hexagonal SrNiO3 by DFT (PBEsol) -> average electron effective mass 1.22 m_e
trigonal MgZnS2 in P3m1, No. 156 by evGW0@r²SCAN -> calculated smallest valence-to-conduction band gap at the same k-point 4.417 eV